* Dy2Hg2Sn (space group P4/mbm, #127): a learned potential, at 300 K with vibrations, on a structure that the potential relaxed and DFT didn't MLIP atomic volume at 300 K with phonon contributions 25.13 A^3/atom
* Cu7Al2Sn (space group Amm2, #38): r²SCAN bulk resistivity at room temperature 6 micro-ohm cm